Simulation summary

With r2SCAN meta-GGA, we obtain for Cu10Te4S13 (Cm, No. 8) an elastic constant (C44) of 13.3 GPa, an elastic constant (C55) of 28.9 GPa, an elastic constant (C66) of 28.7 GPa, an elastic constant (C15) of 0.5 GPa, an elastic constant (C25) of 5.7 GPa and an elastic constant (C35) of 0.1 GPa.